According to r2SCAN+rVV10, the reaction W(CO)6 → W(CO)5* + CO (neutral ligand's displacement) on α-cristobalite SiO2(101) surface with a single-silanol density of 4.9 nm⁻² (surface supercell of 1.63 nm²) has a R(W-O) in the transition-state geometry, new bond of 2.66 Å, a TS bond length of the W–C bond that is cleaved of 2.65 Å and a lower bound on the TS imaginary frequency of 127 cm^-1.